{"formula": "RbMg4PAs2", "sg": "P4/mmm, #123", "case": "fixed CsMg4PAs2 cell", "xc": "MACE-MPA-0 (machine-learned potential)", "elastic constant C44 [GPa]": 1.90, "Voigt-Reuss-Hill Poisson ratio ν_VRH": 0.260}
{"formula": "In7P5Sb2", "sg": "R3m, #160", "xc": "r²SCAN", "atomic volume [A^3/atom]": 28.3}
{"formula": "CeCuCd", "sg": "P-62m", "xc": "HSE", "remark": "doubtful", "magnetization M [μ_B/atom]": 0.40}
{"formula": "LuFeGa5", "sg": "P4/mmm, #123", "xc": "HSE", "calculated band gap [eV]": 0.00}